First-principles data

| compound | system | functional | remark | result |
|---|---|---|---|---|
| CH$_{3}$CH$_{2}$OH(a) → CH$_{3}$CH$_{2}$O(a) + H(a) on the Pt(111) facet | - | rev-vdW-DF2 | - | breaking O-H bond distance at the TS 1.64 Å; imaginary frequency of the transition state (magnitude, rigid slab) 416 cm⁻¹; net atomic Bader charges summed over the adsorbate in the transition state -0.11 e; zero-point energy contribution to the forward activation barrier -0.17 eV |
| SiH$_{2}$Cl$_{2}$* → SiH$_{2}$Cl* + Cl* on O-precovered, Si-terminated tetragonal WSi$_{2}$(112) (12.9 O/nm²) | supercell area of 1.24 nm² | optB88-vdW//rev-vdW-DF2 | the same calculation in rev-vdW-DF2 missed its lab check on clean surfaces' barriers; the surface itself rearranges; the barrier may be too high, as the path starts above the reactants' lowest state; the layer rearranges into a higher form than its reference, and a lower one may exist; may include a further rebuilding of the surface | forward activation barrier from the adsorbed reactant 2.71 eV; reverse barrier referenced to the products adsorbed separately 3.13 eV |
| a-In-Ga-O (cation ratio In:Ga = 2:1) | O atom (bonded to 2 In and 1 Ga; 2.53 Å from the defect) at interstitial H (charge -1; as a hydroxyl; nearest metals In at 2.6 Å, In at 2.6 Å, In at 2.8 Å, In at 2.9 Å and In at 3.3 Å) | HSE06 on r²SCAN geometries | such values missed their lab check; a learned potential made the glass; metals trap two of the electrons, and in HSE06 such forms are almost never as stable as charge +1 | ¹⁷O quadrupolar coupling constant C_Q 4.50 MHz |
| gaseous MoCp | name: (cyclopentadienyl)molybdenum | CCSD(T)//ωB97X-D3(BJ) | - | EA_adiab 1.12 eV |